{"formula": "pristine Ir(111)", "case": "band of the bend of CH bonded to two C and Ir (the 3rd highest in wavenumber of 6 such; one mode per cell) at the reacting site after the step Pt(MeCp)Me3 → Pt(MeCp)Me2* + Me*, 1.0 nm² per periodic cell", "xc": "PBEsol", "remark": "such values missed their lab check in r2SCAN+rVV10; other bonds also changed, which the equation doesn't show; the product may have lower forms", "harmonic wavenumber [cm-1]": 1132}
{"formula": "aminated m-HfO2(001) (bridging NH2: 3.8 nm⁻², bridging OH: 3.8 nm⁻²)", "case": "band of the antisymmetric N-H stretch of NH2 bonded to two Hf (2 modes per cell) at the reacting site before the step N-H* + MoO2Cl2 → N-MoO2Cl* + HCl, 1.1 nm² per periodic cell", "xc": "PBEsol", "remark": "such values missed their lab check in r2SCAN+rVV10", "harmonic wavenumber (intensity-weighted mean) [cm-1]": 3483}
{"formula": "2H-tungsten disulfide", "case": "V_W–H_i pair, 2H polytype, at the measured lattice, charge 0, Cs symmetry, local vibrational mode: the 3rd highest of 3, a bend or wag of H across its bond to S", "xc": "HSE06", "harmonic wavenumber [cm-1]": 682}
{"formula": "alpha-germanium", "case": "V_Ge–F_i pair, at the measured lattice, charge -1, C1 but nearly Cs symmetry, local vibrational mode: the only one, mainly a stretch of Ge-F", "xc": "r²SCAN", "remark": "the ground state's spin is unsure; a nearby empty level may soften the modes too much; another spin is lower in r2SCAN", "harmonic wavenumber [cm-1]": 569, "harmonic wavenumber (64-site cell, one k-point) [cm-1]": 560}
{"formula": "hydroxylated (101) face of α-cristobalite SiO2 with 4.9 OH nm⁻² present as single silanols", "case": "gain peak (mostly the antisymmetric C-H stretch of CH3 bonded to N; the lower in wavenumber of 2 such) in the infrared difference spectrum (after less before, reacting groups only, field normal to the surface, 20 cm-1 line width) of the step B-O-H* + Hf(NMe2)4 → B-O-Hf(NMe2)3* + HNMe2 (earlier: BCl3 binds at O-H and loses Cl as HCl, then H2O replaces the grafted group's Cl with OH, releasing HCl (twice)), 1.6 nm² per periodic cell", "xc": "r²SCAN+rVV10", "remark": "such values missed their lab check in r2SCAN+rVV10; the product may have lower forms", "harmonic wavenumber [cm-1]": 2991}
{"formula": "hydroxylated α-Al2O3(0001) slab bearing 15.3 bridging OH per square nanometer of surface", "case": "gain peak (mostly the C-H stretch of CH bonded to two C and Ru) in the infrared difference spectrum (after less before, reacting groups only, field normal to the surface, 20 cm-1 line width) of the step O-H* + RuCp2 → O-Ru(C5H5)* + CpH, 1.4 nm² per periodic cell", "xc": "r²SCAN+rVV10", "remark": "such values missed their lab check in r2SCAN+rVV10; the product may have lower forms", "harmonic wavenumber [cm-1]": 3209}
{"formula": "zinc-blende gallium phosphide", "sg": "F-43m", "case": "N_P–O_P pair, charge +1, Cs symmetry, local vibrational mode: the 3rd highest of 6, shared by the defect's N and O", "xc": "RPBE at r²SCAN's lattice", "harmonic wavenumber (64-site cell, one k-point) [cm-1]": 432}
{"formula": "β-Si3N4(0001) with 6.0 NH2 and 6.0 NH per nm²", "case": "band of the twist of NH2 bonded to Hf and Si (mixed with the wag of NH2 bonded to Hf and Si; one mode per cell) at the reacting site after the step N-H* + HfI4 → N-HfI3* + HI, 1.5 nm² cell", "xc": "rev-vdW-DF2", "remark": "such values missed their lab check in r2SCAN+rVV10; the product may have lower forms", "harmonic wavenumber [cm-1]": 950}
{"formula": "amorphous InGaZnO4 with 6.9 OH/nm²", "case": "band of the skeletal bend at N bonded to two C and Si (the highest in wavenumber of 3 such; one mode per cell) at the reacting site before the step O-SiH2(NEt2)* + H2O → O-SiH2(OH)* + HNEt2 (earlier: SiH2(NEt2)2 binds at O-H and loses NEt2 as HNEt2), 1.2 nm² per periodic cell", "xc": "r²SCAN+rVV10", "remark": "such values missed their lab check in r2SCAN+rVV10; one small patch, and a learned potential made the glass", "harmonic wavenumber [cm-1]": 496, "harmonic wavenumber with D in place of H [cm-1]": 445}
{"formula": "zinc-blende ZnSe", "sg": "F-43m", "case": "Al_Zn–H_i pair, charge 0, C3v symmetry, local vibrational mode: the 3rd highest of 3, 2-fold degenerate", "xc": "r²SCAN", "harmonic wavenumber [cm-1]": 351, "harmonic wavenumber (64-site cell, one k-point) [cm-1]": 353}
{"formula": "pristine Ru(0001)", "case": "band of the twist of CH2 bonded to O and Ru (mixed with the rock of CH2 bonded to O and Ru; one mode per cell) at the reacting site after the step OMe* → H2C=O* + H* (earlier: OMe is adsorbed alone), 1.0 nm² per periodic cell", "xc": "r²SCAN+rVV10", "remark": "such values missed their lab check in r2SCAN+rVV10; the product may have lower forms", "harmonic wavenumber [cm-1]": 1172, "harmonic wavenumber with D in place of H [cm-1]": 894}
{"formula": "zinc-blende Si0.5Ge0.5", "case": "Sb_Si–O_i pair, an ordered alloy, charge -1, Cs symmetry, local vibrational mode: the highest of 8, an asymmetric Si-O-Si stretch", "xc": "HSE06 at r²SCAN's lattice", "harmonic wavenumber (64-site cell, one k-point) [cm-1]": 654}
{"formula": "Si(110) slab with H atoms on the remaining surface sites", "case": "band of the bend of SiH bonded to three Si (2 modes per cell) at the reacting site before the step Cl* + H* → HCl(g) (at two top atoms that face each other across a trough (Ge-Cl and Ge-H)), 1.3 nm² per periodic cell", "xc": "r²SCAN+rVV10", "harmonic wavenumber (intensity-weighted mean) [cm-1]": 625, "harmonic wavenumber with D in place of H [cm-1]": 467}
{"formula": "pristine Mo(110)", "case": "band of the rock of CH3 bonded to Mo and Si (mixed with the rock of CH3 bonded to Si; the higher in wavenumber of 2 such; one mode per cell) at the reacting site before the step F* + SiMe3* → SiMe3F (earlier: SiMe3F dissociates at its bond to F), 1.1 nm² per periodic cell", "xc": "PBEsol", "remark": "such values missed their lab check in r2SCAN+rVV10", "harmonic wavenumber [cm-1]": 823}
{"formula": "cubic boron arsenide", "sg": "F-43m", "case": "C_As, charge -1, Td symmetry, local vibrational mode: the 2nd highest of 4, mostly of atoms other than the defect's C, 3-fold degenerate, in a phonon gap", "xc": "r²SCAN", "remark": "its lab check passed, but had no case like this", "harmonic wavenumber [cm-1]": 583, "harmonic wavenumber (64-site cell, one k-point) [cm-1]": 581}
{"formula": "hexagonal lanthanum oxide", "sg": "P-3m1", "case": "Si_La–Y_La pair, charge +1, C1 but nearly Cs symmetry, local vibrational mode: the 2nd highest of 4", "xc": "HSE06 at r²SCAN's lattice", "remark": "its lab check passed, but had no case like this", "harmonic wavenumber [cm-1]": 851}
{"formula": "clean (001) surface of Si0.25Ge0.75, 2×1-reconstructed", "case": "band of the rock of BH2 bonded to Si (one mode per cell) at the reacting site after the step BH3(g) → BH2* + H* (at the two atoms of one dimer (bare Si and bare Si)), 2.5 nm² per periodic cell", "xc": "rev-vdW-DF2", "remark": "the product may have lower forms", "harmonic wavenumber [cm-1]": 569}
{"formula": "quartz-type germanium dioxide", "case": "V_O–H_i pair, charge +1, C1 symmetry, local vibrational mode: the 2nd highest of 4, a bend or wag of H across its bond to O", "xc": "RPBE at r²SCAN's lattice", "harmonic wavenumber [cm-1]": 1230}